Computed values

Formula  Symmetry  Theory  Elastic stiffness coefficient c44 [GPa]  Poisson's ratio (Hill)  Longitudinal sound velocity v_l (polycrystalline) [km s⁻¹]  Transverse elastic wave velocity in the polycrystal [km s⁻¹]  Debye characteristic temperature from elastic data [K]
niobium cobalt silicide (NbCoSi)  F-43m, cubic  GGA-PBEsol  113.5  0.270  7.236  4.063  553.2